DFT results

[r2SCAN+rVV10] a shorted capacitor of tetragonal (P4mm) BaTiO3 (001) between SrO-ended SrRuO3(001) electrodes, 17 cation planes thick, ending in TiO2, at -2.2% biaxial strain, cubic perovskite SrRuO3 strained to fit the film, abrupt single-domain model (remark: not checked against measurements; sensitive to spin; a band edge is near the Fermi level in r2SCAN+rVV10, so carriers may spill into the film): displacement field D in the middle of the film = 34.5 μC/cm²
[r2SCAN+rVV10] a shorted capacitor of tetragonal (P4mm) PbTiO3 (001) between SrO-ended SrRuO3(001) electrodes, 17 cation planes thick, ending in TiO2, at -2% biaxial strain, cubic perovskite SrRuO3 strained to fit the film, abrupt single-domain model (remark: not checked against measurements; sensitive to spin; carriers spilled into the film in r2SCAN+rVV10, so barriers and fields reflect a pinned band edge, not the interface): displacement field D in the middle of the film = 71.4 μC/cm²